Computed values

1. ferroelectric LiTaO3 (R3c), Ca on Ta's site: DFT (r2SCAN) d_min(Ca–O), q = +1 2.19 Å, Δr(Ca) from the lattice site, q = +1 0.10 Å, d_min(Ca–O), q = -2 2.18 Å, Δr(Ca) from the lattice site, q = -2 0.02 Å, d_min(Ca–O), q = -3 2.18 Å, Δr(Ca) from the lattice site, q = -3 0.04 Å